PET-OMat-S (machine-learned potential) gives aluminum nitride (F4̄3m) a formation energy from the elements of -1.4 eV per atom. In the lab, AlN (P63mc) shows a formation enthalpy of -76.5 kcal/mol (298 K).

PW91 predicts that ordered Ta₀.₅Nb₀.₅C (P6̄m2) (remark: doubtful: it includes the strain energy of another functional's geometry) has a formation energy from the elements of -0.5 eV per atom.

MS2 predicts that Al6GaBAs8 (P3m1) (remark: doubtful: it includes the strain energy of another functional's geometry) has a formation energy from the elements of -0.4 eV per atom.

PBE gives LaCeB₄C₄ (P4/m) (remark: doubtful: the cells may be in different spin or electronic states, so their differences needn't come from the stated change) a formation energy from the elements of -0.5 eV per atom.